* Ru3CoTa2 (R-3m): r²SCAN (remark: doubtful: it includes the strain energy of another functional's geometry) ΔH_mix relative to TaCo2 (Fd-3m) and TaRu2 (Fd-3m) -3.447 meV atom⁻¹